DFT results

Calculations on the (010) facet of BaN₂ (barium diazenide) in C2/c (slab thickness = 8.7 Å) with r2SCAN yield a vacuum work function of 1.59 eV.

With r2SCAN+D3(BJ), we obtain for the (110) facet of Sc₂Ta₂GaAs in F222 (slab thickness = 4.5 Å) a vacuum work function of 3.84 eV.

Calculations on a 2D sheet of TiSnS₄ in P2/m (1 monolayer) with LDA (remark: doubtful) yield a vacuum work function of 6.49 eV.

Calculations on the (001) facet of orthorhombic manganese monophosphide (slab thickness = 5.8 Å) with PBE yield a vacuum work function of 5.03 eV.

Calculations on the (10-10) surface of C14 HfAl2 in P63/mmc (9.0 Å film) with r2SCAN yield a vacuum work function of 3.88 eV.

Calculations on a (010) slab of FeCoNi (around 9 Å in thickness, indices relative to the ordered structure's axes, outermost Fe exchanged for Ru) with PBEsol yield a vacuum work function of 5.05 eV.

With PBE, we obtain for the (001) surface of Ni3Al4 in C2/m (4.6 Å film) a vacuum work function of 4.39 eV.

With PBE, we obtain for the (110) facet of W₂Mo₅ in C2/m (slab thickness = 4.3 Å) a vacuum work function of 4.32 eV.

Calculations on the (010) facet of Lu₂InAl₂As in Amm2 (slab thickness = 6.3 Å) with PBE yield a vacuum work function of 3.99 eV.

Calculations on a (100) slab of ordered PtGe₀.₅Si₀.₅ (around 7 Å in thickness, indices relative to the ordered structure's axes, outermost Ge exchanged for Pb) with PBEsol yield a vacuum work function of 4.42 eV.

With RPBE, we obtain for a substitutional As impurity at the Te site (next to 2 Bi and 4 Sb) in a sheet of BiSbTe₃ (16.7% As doping) a vacuum work function of 4.98 eV.

With PBEsol, we obtain for the (10-10) surface of CoAgSb2 in P-3m1 (13.9 Å film) a vacuum work function of 4.56 eV.

With WC, we obtain for a sheet of Ti3WTe6S2 (remark: doubtful) a vacuum work function of 4.98 eV.

Calculations on the (110) facet of B2 rhodium aluminide in Pm3̄m (slab thickness = 17.0 Å) with r2SCAN yield a vacuum work function of 4.97 eV.

Measurements on Ni (Fm-3m) find a work function of 5.04 eV. With PBEsol, we obtain for the (0001) facet of hcp nickel in P6₃/mmc (slab thickness = 14.1 Å) a vacuum work function of 5.23 eV.

With PBE+D3(BJ), we obtain for the (010) facet of AgAu₂ in Immm (slab thickness = 4.1 Å) a vacuum work function of 4.92 eV.

With PBE, we obtain for the (100) facet of TaTe₄ (tantalum tetratelluride) in P4/mcc (slab thickness = 13.2 Å) a vacuum work function of 4.82 eV.

Calculations on a neutral Te-on-Bi antisite defect in a sheet of GeBi₂Te₄ (in-plane strain ε_xx = ε_yy = +1%, 28 atoms per cell) with r2SCAN yield a vacuum work function of 4.46 eV.

With r2SCAN, we obtain for the (110) facet of B2 CoFe in Pm3̄m (slab thickness = 7.9 Å) a vacuum work function of 4.94 eV.

In experiments on Au (fcc, Fm-3m), the work function is 5.47 eV (single crystal, (001) face). Calculations on the (001) facet of body-centered cubic gold (slab thickness = 11.6 Å) with PBE yield a vacuum work function of 4.92 eV.

Calculations on the (0001) surface of TaGe2 in P6222 (11.2 Å film) with PBE yield a vacuum work function of 4.19 eV.

In the lab, NiSi (Pnma) shows a work function of 4.82 eV. Calculations on the (100) facet of B31 nickel monosilicide (slab thickness = 7.8 Å) with revPBE yield a vacuum work function of 4.75 eV.

Calculations on the (110) facet of ordered W₀.₅Mo₀.₅Si₂ in Imma (slab thickness = 7.8 Å) with r2SCAN+SOC yield a vacuum work function of 4.88 eV.

With vdW-DF-cx, we obtain for the (001) surface of rock-salt ScP in Fm-3m (15.8 Å film) a vacuum work function of 4.43 eV.

With PBE, we obtain for a (112̄0) slab of MgAl₂Si₂ (with a thickness of about 8 Å, orientation given in the ordered crystal's own axes) a vacuum work function of 4.25 eV.

Calculations on a (112̄0) slab of TaN (tantalum(III) nitride) (around 7 Å in thickness) with HSE06 (remark: doubtful: this k-mesh is coarse for a metal) yield a vacuum work function of 4.45 eV.

With HSE06, we obtain for a (001) slab of ZrSi₂ (zirconium disilicide) (about 9 Å thick, with tantalum in place of the outermost zirconium) a vacuum work function of 4.68 eV.

With RPBE, we obtain for a 2D sheet of Ca₂CuO₂Br₂ in I4/mmm (2 monolayers) a vacuum work function of 5.39 eV.

With PBE, we obtain for the (100) surface of FeB-type TiSi in Pnma (16.3 Å film) a vacuum work function of 2.93 eV.

As measured, CrSi2 (C40, P6222) has a work function of 3.9 eV. With PBEsol, we obtain for the (110) facet of CrSi₂ (chromium disilicide) in I4/mmm (slab thickness = 6.5 Å) (remark: doubtful) a vacuum work function of 4.35 eV.

With PBE, we obtain for the (101) facet of epsilon-titanium(II) hydride in I4/mmm (slab thickness = 7.6 Å) a vacuum work function of 4.09 eV.

Calculations on a (110) film of PtNiZn2 (about 9 Å thick ({101} on the underlying tetragonal axes), with Pd for the outermost Ni) with PBE yield a vacuum work function of 4.80 eV.